Calculated properties

clean Mo(110) surface, N atom (bonded to 3 C, and to Mo of the surface; one of 2 alike) of intact adsorbed 1,3-dimethylimidazol-2-ylidene, areal coverage of 0.89 per square nanometer by r2SCAN ΔSCF on r2SCAN+rVV10 geometries (remark: its lab check passed, but had no case like this) → nitrogen 1s electron binding energy below the Fermi level after calibration against a single experimental peak 400.10 eV
hydroxylated monoclinic ZrO2(-111), with 4.5 bridging OH per nm², reaction MoCl5 → MoCl4* + Cl*, 1.33 nm² cell, gas at 10 Pa by transition-state theory on optB88-vdW//r2SCAN+rVV10 (remark: r2SCAN+rVV10 missed its lab check on sticking probabilities; an unconfirmed saddle; includes a rearrangement of the surface; other bonds change too; the saddle may be that of another motion; with estimated vibrations) → activation energy of the reaction from the adsorbed state, from the local Arrhenius slope at 250 °C 0.31 eV, log10 of the first-order rate constant for reaction of the adsorbed species, in s⁻¹, at 250 °C 10.0, log10 of the forward rate per site in s⁻¹ at 250 °C, ignoring the reverse reaction 4.1
α-cristobalite SiO<sub>2</sub>(101) surface with 4.9 single silanols/nm², etch step (*O)SiF3 + H2O(g) → *OH + SiF3(OH)(g) (H2O breaking the last Si-O back bond), simulation box with 1.63 nm² in-plane area by r2SCAN+rVV10 (remark: charges from the smooth valence density) → partial charge (Bader) on the reacting silicon at the transition state 3.28 e, partial charge (Bader) on the reacting hydrogen at the transition state 0.65 e
second intermediate in the aqueous oxidation of the Ge-Si bond of Ge(SiH3)(OH)2-SiH3 (a cluster model of SiGe) by H2O2 with H3O⁺, 3 further explicit waters, etchant at 1 mol/L, its parts already together, multistep oxidation; at this point: with the bond broken and nothing in its place by ωB97M-V/SMD//B3LYP-D4 → net atomic charge of the germanium centre from intrinsic atomic orbitals 0.45 e, IAO partial charge of the leaving silicon atom 1.01 e
Ir (space group Fm-3m), free-standing 0.95 nm thick (110) film, 7 atomic layers, 300 K, current along [1-10], by projection on atomic spheres by DFT-r2SCAN → relative contribution of atomic layer 1 from the top to the ballistic conductance 18.6 %, relative contribution of atomic layer 2 from the top to the ballistic conductance 14.1 %, relative contribution of atomic layer 3 from the top to the ballistic conductance 10.9 %, relative contribution of atomic layer 4 from the top to the ballistic conductance 13.1 %
reaction HiPr-amd* → iPr-amd* + H* on Si-terminated CoSi2(111), HiPr-amd: N,N'-diisopropylacetamidine, iPr-amd: N,N'-diisopropylacetamidinate by harmonic transition-state theory on optB88-vdW//rev-vdW-DF2 (remark: the same calculation in rev-vdW-DF2 missed its lab check on barriers; the barrier may be too low, as DFT didn't follow the whole path) → log₁₀ of the forward rate constant k<sub>f</sub> (s⁻¹) at 200 °C 5.5, log₁₀ of the forward rate constant k<sub>f</sub> (s⁻¹) at 300 °C 6.8, log₁₀ of the forward rate constant k<sub>f</sub> (s⁻¹) at 400 °C 7.7, common logarithm of the rate constant of the back reaction in s⁻¹ per site, at 300 °C and unit coverages 5.7, log10 of the reactive uptake coefficient per gas-surface collision at T = 300 °C 0.0
loss of one I atom from adsorbed SiI<sub>2</sub>OCH<sub>3</sub> to the surface, forming SiIOCH<sub>3</sub>* and I*, on Si-terminated NbSi<sub>2</sub>(10-12) by r2SCAN+rVV10//rev-vdW-DF2 (remark: the same calculation in rev-vdW-DF2 missed its lab check) → reaction barrier measured from the adsorbed reactant 0.10 eV
amorphous In-Ga oxide (In:Ga = 3:1), O atom (bonded to 3 In; 3.05 Å from the defect) at interstitial H (charge -1; as H on metal; nearest metals Ga at 1.7 Å, In at 1.7 Å, Ga at 2.6 Å, In at 2.9 Å and In at 3.4 Å) by DFT-r2SCAN (remark: not checked against measurements; a learned potential made the glass; usually not the lowest form at this charge; includes a lasting rearrangement of the glass; without the cell's charged background, about 0.2 eV higher per unit of positive charge; with the core hole its sign may differ) → initial-state O 1s core-level shift (CLS) from the mean O binding energy in the defect-free film -0.25 eV, initial-state O 1s core-level shift (CLS) from the same atom's binding energy in the pristine structure 0.03 eV
gas-phase dissociation n-C5H12⁺ → nBu⁺ (rearranged) + CH3, parent molecule: pentane by ωB97M-V//ωB97X-D3(BJ) (remark: not checked against measurements) → fragmentation energy at 0 K 0.72 eV
amorphous Ga<sub>2</sub>O<sub>3</sub> (a-Ga<sub>2</sub>O<sub>3</sub>), Ga atom (bonded to 4 O and 1 H; to 4 O without the defect; 1.87 Å from the defect) at an O vacancy holding two H (charge 0; as two H on metals; the missing O was bonded to 3 Ga; nearest metals Ga at 1.6 Å, Ga at 1.8 Å, Ga at 2.7 Å, Ga at 2.8 Å and Ga at 3.4 Å) by LAK on r2SCAN geometries (remark: such values missed their lab check; a learned potential made the glass) → C_Q (e²qQ/h) of ⁷¹Ga 25.0 MHz
Zr<sub>5</sub>Sn<sub>4</sub> (space group P6<sub>3</sub>/mcm, #193), r2SCAN-relaxed structure by r2SCAN + Boltzmann transport with a constant relaxation time (remark: this method missed its lab check on Hall coefficients for a constant mean free path; so anisotropic that a polycrystal's value can lie far from the mean) → ordinary low-field Hall coefficient R<sub>H</sub> for B ∥ a at 295 K (negative for electrons) 0.038 ×10⁻¹⁰ m³/C, normal Hall coefficient at 295 K in a weak magnetic field parallel to c (negative for n-type conduction) 7.32 ×10⁻¹⁰ m³/C, directionally averaged low-field Hall coefficient R<sub>0</sub> at T = 295 K 2.46 ×10⁻¹⁰ m³/C
hydroxylated monoclinic HfO2(-111), with 2.3 terminal OH and 2.3 bridging OH per nm², F atom (bonded to Cl, and to Hf of the surface) of intact adsorbed ClF3, coverage 0.76 per nm² by r2SCAN on r2SCAN+rVV10 geometries (remark: partly dissociated, with a bond stretched by over 18%; at best metastable, as a reacted form is lower) → ground-state Bader charge of F -0.47 e
the aqueous cleavage of the Sc-O bond of Sc(OH)F(H2O)-OSc(OH)2(H2O) (a cluster model of Sc2O3) by HF2⁻, 3 further explicit waters, etchant at 1 mol/L, a path on which the metal first binds the new group by PBE0-D3(BJ)/SMD//B3LYP-D4 (remark: this method missed its lab check; the metal has fewer neighbors than in many solids, so may react far more easily than its film; the metal may hold too few waters; ωB97M-V's barriers on metals are below measured ones; forms with a further bridge, which can be much lower, were left out) → Gibbs free energy of activation ΔG‡ at 25 °C for the greatest climb from the reactants or any previously reached minimum 45.3 kJ mol⁻¹, log10 of the Eyring rate constant per bond (s⁻¹) at 25 °C and 1 M etchant 4.9
gaseous AlCl(NH3), name: amminechloroaluminium by ωB97X-D3(BJ) → q<sub>Hirshfeld</sub>(Al) 0.09 e, q<sub>Hirshfeld</sub>(Cl) -0.33 e, stockholder (Hirshfeld) charge on the ammine group 0.24 e
isolated neutral Cr–Y atom pair, ΔE = E<sub>pair</sub> − ΣE_atom, lowest electronic state identified by scalar-relativistic PBE0 (remark: not checked against measurements) → interatomic potential energy U(r) at r = 2 Å 0.374 eV, interatomic potential energy U(r) at r = 2.2 Å -0.062 eV
the Al vacancy on Al-terminated θ-CuAl2(001), ideal cut, lowest-energy termination by DFT-r2SCAN (remark: this method missed its lab check on pure metals' adatoms) → energy barrier to migration 0.62 eV, ΔE<sub>f</sub> + ΔE<sub>m</sub> for diffusive transport, stoichiometric crystal at 300 °C 1.34 eV
an isolated pair of neutral V and Ga atoms, lowest electronic state found, head-on collision, by centre-of-mass energy by scalar-relativistic Hartree-Fock (remark: not checked against measurements) → internuclear separation at closest approach for E = 1000 eV 0.528 Å, internuclear separation at closest approach for E = 3000 eV 0.3699 Å
(111) surface of silicon with one H atop every top-layer Si atom, etch step Cl2(g) → Cl (on a further Si) + Cl (on a further Si), with the surface's Si-Si and Si-Si parted (the first reaction of Cl2 near the Si-Si back bond of (*Si)SiCl3; once the site has reacted with 2 HCl), periodic surface cell, 1.15 nm² in area by transition-state theory on HSE06-D3(BJ)//r2SCAN+rVV10 (remark: r2SCAN+rVV10 missed its lab check on barriers; another bond may react more easily; its electronic state is in doubt) → log10 of the rate per empty site in s⁻¹ for gas-phase reactant at 1 Torr crossing the barrier at 25 °C -10.1, log10 of the rate per empty site in s⁻¹ for gas-phase reactant at 1 Torr crossing the barrier at 250 °C -4.4, log10 of the rate per empty site in s⁻¹ for gas-phase reactant at 1 Torr crossing the barrier at 600 °C -1.1, log10(k/s⁻¹) from the adsorbed state at 25 °C -5.1, log10(k/s⁻¹) from the adsorbed state at 250 °C 2.4, log10(k/s⁻¹) from the adsorbed state at 600 °C 6.4
InGaZnO<sub>4</sub> (amorphous, quench rate = 270 K/ps), Ga atom (bonded to 4 O; 3.73 Å from the defect) at an O vacancy (charge +2; the missing O was bonded to 1 Ga and 2 Zn; nearest metals Ga at 2.0 Å, Ga at 3.0 Å, Zn at 3.0 Å, Zn at 3.0 Å and Ga at 3.1 Å) by HSE06 on r2SCAN geometries (remark: such values missed their lab check; a learned potential made the glass; includes a lasting rearrangement of the glass) → C_Q (e²qQ/h) of ⁷¹Ga -10.2 MHz
magnesium oxide (MgO), tin replacing magnesium, electrically neutral, 1x10^20 defects/cc by r2SCAN + T-matrix and Boltzmann transport (remark: this method missed its lab check) → LTC at room temperature with the defect modelled solely by its mass difference ΔM 43.6 W m-1 K-1, LTC at room temperature with the defect modelled solely by changes in interatomic force constants 40.0 W m-1 K-1
the reactant complex of the gas-phase insertion MoCl5 + SiH2 → Mo(SiH2Cl)Cl4, doublet by r2SCAN-D4//ωB97X-D3(BJ) (remark: not checked against measurements) → relative enthalpy at 298 K (vs. separated reactants) -144.6 kJ mol⁻¹
SiClCH3 on Si/Ti-terminated Ti5Si3(0001) by rev-vdW-DF2 (remark: the program warned about an electronic state; some starts fell apart, so it may be short-lived) → length of the Si–Cl bond in the adsorbed state 2.34 Å
the gas-phase dissociative electron attachment e⁻ + SbCl2(NCO) → SbCl2⁻ + NCO by PBE0-D3(BJ)//ωB97X-D3(BJ) (remark: not checked against measurements; a ground state's spin is unsure) → thermodynamic threshold (T = 0 K) 1.53 eV
the gas-phase ion-pair formation e⁻ + SiCpH → SiCp⁺ + H⁻ + e⁻ by PBE0-D3(BJ)//ωB97X-D3(BJ) (remark: not checked against measurements) → thermodynamic threshold (T = 0 K) 7.38 eV